{"formula": "NbOF", "sg": "P2/m", "xc": "hybrid DFT (HSE06)", "remark": "the magnetic order is undecided", "net moment [μB per atom]": 0.00}
{"formula": "BaRh2SiS6", "sg": "P-1", "xc": "DFT (r2SCAN)", "net moment [μB per atom]": 0.00}
{"formula": "NaCa5Ni4O12", "sg": "C2", "xc": "r2SCAN+U", "remark": "the magnetic order is undecided", "net moment [μB per atom]": 0.14}
{"formula": "Th3Ni3Bi4", "sg": "R3m", "xc": "DFT (r2SCAN)", "net moment [μB per atom]": 0.00}